Calculated properties

orthorhombic MoYN3 (Pmc21, orthorhombic) | mTASK | directionally averaged hole effective mass (harmonic mean) 1.183 m_0
trigonal Ti3Zr3Ge2Si (P31m, trigonal), neutral Ge vacancy (VGe), 27-atom cell, μ_i = μ_i(pure element) | LDA (remark: doubtful: it includes the strain energy of another functional's geometry) | formation energy E_f 4.5 eV
Sr3Pd3Si (P-1), neutral Sr vacancy (next to 5 Pd and 3 Si), 28-atom cell, from the pure elements | PBEsol | formation energy E_f 2.3 eV
monoclinic AsSeCl (C2/m, monoclinic), ultrathin sheet, layer number N = 1 | HSE06+D3 | average nearest-neighbor distance ⟨d_NN⟩ 2.522 Å | thickness between the outermost atoms 3.376 Å | lattice parameter along the a axis 3.719 Å | unit cell dimension b 6.470 Å
monoclinic ordered PbS0.75Se0.25 (P21/m, monoclinic), (010) face, 6.3 Å thin film | HSE06 | theoretical electronic band gap 1.2 eV
4H-zinc sulfide (P63mc, hexagonal), Br-on-S substitution (BrS) (site 1 of 2), 1-in-16 replacement | r²SCAN+D3(BJ)-ATM+SOC (remark: doubtful: this method may have relaxed the cell to another structure than the given one) | energy of substitution 2.4 eV
tetragonal Pd4Lu (I4/m, tetragonal) | r2SCAN | theoretical electronic band gap 0.0 eV
hexagonal CuLaO2 (P63/mmc, hexagonal) | HSE06 | theoretical largest eigenvalue gap in the neighborhood of the Fermi level 3.888 eV | theoretical ε(lowest unoccupied) − ε(highest occupied) 3.888 eV